formula; space group; case; method; strain energy per atom [meV/atom]; average in-plane stress (tensile positive) [GPa]
ordered Mg0.25Hg0.75S; R3m, rhombohedral; +4.5% equibiaxial strain in (11-20), other strain components zero; r2SCAN; 37.69; 4.898